monoclinic HfO2, complex of a substitutional C impurity at the O site and a substitutional Ca impurity at the Hf site by PBE0 (remark: the host may rearrange around C_O–Ca_Hf(+4); the host may rearrange around C_O(+6); C_O(+6) may not be converged) → complex binding energy (C_O (q = +6) + Ca_Hf (q = -2) ⇌ (C_O–Ca_Hf) (q = +4), isolated defects minus complex) 3.42 eV
α-Al2O3 [R-3c], C on Al's site next to a vacancy of O by HSE06 (remark: C_Al–v_O(-2) can rearrange into a lower defect; C_Al–v_O can rearrange into a lower defect; the host may rearrange around C_Al(-2)) → complex binding energy (C_Al (q = -2) + V_O (q = 0) ⇌ (C_Al–V_O) (q = -2), isolated defects minus complex) 2.14 eV
HfZrO4 [Pc], Ga on Hf's site next to Sr on Hf's site, an ordered alloy by PBE0 (remark: the host may rearrange around Ga_Hf–Sr_Hf(0)) → complex binding energy (Ga_Hf (q = 0) + Sr_Hf (q = 0) ⇌ (Ga_Hf–Sr_Hf) (q = 0), isolated defects minus complex) 1.19 eV
alpha-GaN, complex of a substitutional C impurity at the Ga site and a substitutional In impurity at the Ga site by r²SCAN → complex binding energy (C_Ga (q = +2) + In_Ga (q = 0) ⇌ (C_Ga–In_Ga) (q = +2), isolated defects minus complex) 0.48 eV, complex binding energy (C_Ga (q = +1) + In_Ga (q = 0) ⇌ (C_Ga–In_Ga) (q = +1), isolated defects minus complex) 0.22 eV
monoclinic ZrO2 [P21/c], Cl on O's site next to a vacancy of Zr by HSE06 (remark: Cl_O–v_Zr can rearrange into a lower defect; the host may rearrange around v_Zr(-2); v_Zr can rearrange into a lower defect) → complex binding energy (Cl_O (q = +1) + V_Zr (q = -2) ⇌ (Cl_O–V_Zr) (q = -1), isolated defects minus complex) 3.16 eV
α-quartz SiO2 [#154], complex of a substitutional N impurity at the O site and Na in an interstitial position by HSE06 (remark: the host may rearrange around N_O–Na_i(-2); some electrons of N_O–Na_i(-2) may be the host's own; the host may rearrange around Na_i(-1)) → complex binding energy (N_O (q = -1) + Na_i (q = -1) ⇌ (N_O–Na_i) (q = -2), isolated defects minus complex) -0.09 eV
β-Ga2O3 [#12], complex of a substitutional Al impurity at the Ga site and an O monovacancy by HSE06 → complex binding energy (Al_Ga (q = 0) + V_O (q = 0) ⇌ (Al_Ga–V_O) (q = 0), isolated defects minus complex) -0.13 eV